{"formula": "ordered Hf0.5Zr0.5AsSe", "sg": "Imm2", "xc": "r2SCAN", "mean Bader effective charge QB of Hf [e]": 1.89, "mean Bader effective charge QB of Zr [e]": 1.83, "mean Bader effective charge QB of As [e]": -0.84, "mean Bader effective charge QB of Se [e]": -1.02}